Simulation summary

Within r2SCAN on HSE06 geometries, the (V_{N}–S_{N}) defect complex in α-GaN (charge +1, spin 1/2, about C1 symmetry, nucleus: Ga with 3 N at 1.95 to 1.96 Å and 1 Ga at 2.62 Å, 3.27 Å from the atom with the most spin) (remark: the isotropic part lacks core polarization; in a test radical the isotropic part was over 25% off the all-electron value) is found to have an isotropic ⁶⁹Ga hyperfine coupling a of 407 MHz and an axial ⁶⁹Ga hyperfine coupling b (A∥ = a + 2b) of 27.8 MHz.